| Formula | Symmetry | Functional | Remark | Result |
|---|---|---|---|---|
| hexagonal Sc2RuIn3 | P63/mmc, #194 | r2SCAN meta-GGA | - | mean Bader basin volume (Sc) 13.9 Å³; mean Bader basin volume (Ru) 25.5 Å³; mean Bader basin volume (In) 23.6 Å³ |
| triclinic AgCdF6 | P-1, #2 | HSE06 hybrid DFT | - | computed least direct gap 1.97 eV |
| orthorhombic SrMn6O11 | Cmc21, #36 | r2SCAN+U | - | volume 10.6 Å³/atom |
| triclinic C15H12ClNO5 | P-1, #2 | r2SCAN+rVV10 | - | quadrupole coupling size (Cl) 73.0 MHz; highest NQR line (Cl) 36.8 MHz |
| Ru2ZrIn | Fm-3m | r2SCAN meta-GGA | - | nearest neighbours (Ru–In) 2.79 Å; nearest neighbours (Ru–Zr) 2.79 Å |
| monoclinic La4NiPt2 | C2/m, #12 | r2SCAN meta-GGA | - | states at the Fermi level 0.68 per eV per atom |
| GdPd2Ge | Pnma | r2SCAN meta-GGA | - | plasma frequency 2.37 eV; rms Fermi velocity 3.15 ×10⁵ m/s; resistivity times mean free path 30.4 ×10⁻¹⁶ Ω m²; lowest plasma frequency 1.81 eV; highest plasma frequency 2.79 eV; resistivity times mean free path along best axis 22.5 ×10⁻¹⁶ Ω m² |
| YZrPd2 | Amm2 | r2SCAN meta-GGA | - | reflectance (450 nm) 44 %; reflectance (550 nm) 51 %; reflectance (633 nm) 54 %; reflectance (650 nm) 54 % |
| Cd2(C4O4)(OH)2 | Pbca | r2SCAN+rVV10 | - | mean Bader charge (Cd) 1.40 e; mean Bader charge (H) 0.60 e; mean Bader charge (C) 0.89 e; mean Bader charge (O) -1.26 e |
| triclinic Gd6NiCl10 | P-1, #2 | r2SCAN+rVV10 | - | distance to the next valence band of its spin 0.13 eV |
| monoclinic Ca8CuSn2 | C2/m, #12 | r2SCAN meta-GGA | - | mean Bader basin volume (Ca) 19.5 Å³; mean Bader basin volume (Cu) 66.8 Å³; mean Bader basin volume (Sn) 63.2 Å³ |
| Nb2C | Pnma | r2SCAN meta-GGA | - | mean Bader basin volume (Nb) 15.4 Å³; mean Bader basin volume (C) 11.4 Å³ |
| Ba2NiFe10Sn2O22 | P-3m1 | r2SCAN+U | - | energy above hull 0.0 meV/atom; density 5.63 g/cm³; formation energy with spin-orbit coupling -1.916 eV/atom |
| hexagonal Ag6Zn6Ga | P6/mmm, #191 | r2SCAN meta-GGA | - | quadrupole coupling size (Ga) 29.0 MHz; highest NQR line (Ga) 14.5 MHz |
| HoAgS2 | P43212 | r2SCAN meta-GGA | 4f levels left out | computed least direct gap 2.05 eV |
| tetragonal Ni2AuGa | P4/mmm, #123 | r2SCAN meta-GGA | - | volume 12.9 Å³/atom |